Computed values

[PBEsol on r²SCAN geometries] NiSi2 (space group Fm-3m), La migration by the vacancy mechanism, on Si's site, paired with a vacancy of Si (remark: not checked against measurements; an upper bound; activation energies built on it missed their lab check): migration barrier in all three dimensions = 1.83 eV
[RPBE] diffusion of the pair of substitutional Ru and a vacancy on Al sites along the Σ5 (310)[001] symmetric tilt grain boundary in CsCl-type RhAl (remark: not checked against measurements; not relaxed in its magnetic state): migration barrier Em, [001] direction = 0.68 eV
[RPBE on r²SCAN geometries] Al₂Pt (space group Fm3̄m, No. 225), vacancy-mediated Ni diffusion, on the Al sublattice, in a pair with one Al vacancy (remark: not checked against measurements; activation energies built on it missed their lab check): activation energy for migration in the [110] direction = 1.06 eV, upper bound on the 3D migration barrier = 1.15 eV, highest transition-state energy among the impurity hops, referenced to the ground-state impurity–vacancy complex = 1.06 eV
[PBEsol on r²SCAN geometries] AlSc (space group Pm3̄m, No. 221), vacancy-mediated Re diffusion, on the Al sublattice, in a pair with one Al vacancy (remark: not checked against measurements; activation energies built on it missed their lab check): migration barrier in all three dimensions = 2.89 eV, highest transition-state energy among the impurity hops, referenced to the ground-state impurity–vacancy complex = 2.89 eV
[RPBE on r²SCAN geometries] AlV₂C (space group P6₃/mmc, No. 194), vacancy-mediated Sb diffusion, on the Al sublattice, in a pair with one Al vacancy (remark: not checked against measurements; activation energies built on it missed their lab check): activation energy for migration within the (001) plane = 0.83 eV, highest transition-state energy among the impurity hops, referenced to the ground-state impurity–vacancy complex = 0.53 eV
[RPBE on r²SCAN geometries] W₂C (space group P3̄1m, No. 162), vacancy-mediated Mn diffusion, on the W sublattice, in a pair with one W vacancy (remark: not checked against measurements; a lower path may be missing; activation energies built on it missed their lab check): activation energy for migration in the [001] direction = 2.63 eV, upper bound on the 3D migration barrier = 2.72 eV, highest transition-state energy among the impurity hops, referenced to the ground-state impurity–vacancy complex = 1.57 eV
[r2SCAN] AlNi (space group Pm3̄m, No. 221), vacancy-mediated Y diffusion, on the Al sublattice, in a pair with one Al vacancy (remark: not checked against measurements; activation energies built on it missed their lab check): migration barrier in all three dimensions = 2.55 eV, highest transition-state energy among the impurity hops, referenced to the ground-state impurity–vacancy complex = 2.55 eV
[r2SCAN] diffusion of the pair of substitutional Ti and a vacancy on Si sites in bulk C11b MoSi2 (remark: not checked against measurements): E_mig = 1.11 eV
[r2SCAN] AlTa₂C (space group P6₃/mmc, No. 194), Siᵢ migration (remark: not checked against measurements): activation energy for migration within the (001) plane = 0.43 eV, upper bound on the 3D migration barrier = 7.21 eV, highest saddle-point energy along the Si diffusion path relative to bulk Si = 2.44 eV
[PBEsol on r²SCAN geometries] TiSi (space group Pnma, No. 62), vacancy-mediated Rh diffusion, substituting for Ti, with an Ti vacancy partner, cell setting b < c < a (remark: not checked against measurements; activation energies built on it missed their lab check): activation energy for migration in the [010] direction = 3.28 eV, upper bound on the 3D migration barrier = 3.75 eV, highest transition-state energy among the impurity hops, referenced to the ground-state impurity–vacancy complex = 2.01 eV
[r2SCAN] diffusion of the pair of substitutional P and a vacancy on Si sites along the (011) twin boundary in C54 TiSi2, a shortest, c longest (remark: not checked against measurements): migration barrier Em, [100] direction = 0.99 eV, migration barrier Em, [011̄] direction = 1.09 eV, migration barrier along the easiest direction, referenced to bulk = 0.38 eV, migration barrier in the easiest direction minus the bulk's, plus the segregation energy = -0.06 eV
[optB86b-vdW on r²SCAN geometries] TaC (space group Fm3̄m, No. 225), vacancy-mediated Sn diffusion, on the Ta sublattice, in a pair with one Ta vacancy (remark: not checked against measurements; activation energies built on it missed their lab check): migration barrier in all three dimensions = 5.24 eV, highest transition-state energy among the impurity hops, referenced to the ground-state impurity–vacancy complex = 1.91 eV
[PBEsol] rhombohedral AlLaO₃, Sᵢ migration, path: the lowest for long-range travel along one line, charge +2 (remark: an unconfirmed saddle; not checked against measurements): E_mig = 1.83 eV
[r2SCAN] ZrB₂ (space group P6/mmm, No. 191), Mnᵢ migration (remark: not checked against measurements): activation energy for migration within the (001) plane = 1.62 eV, migration barrier in all three dimensions = 1.76 eV, ΔE (true interstitial − most stable form, on a host atom's site) = 0.76 eV, migration barrier for purely interstitial diffusion, without occupying a host lattice site = 0.86 eV
[PBEsol on r²SCAN geometries] V₂N (space group P3̄1m, No. 162), Liᵢ migration (remark: not checked against measurements): migration barrier in all three dimensions = 1.14 eV, highest saddle-point energy along the Li diffusion path relative to bulk Li = 4.90 eV
[PBEsol on r²SCAN geometries] RuSi (space group Pm3̄m, No. 221), vacancy-mediated Ru self-diffusion, self-diffusion (remark: not checked against measurements; sensitive to the numerical settings; activation energies built on it missed their lab check): migration barrier in all three dimensions = 3.99 eV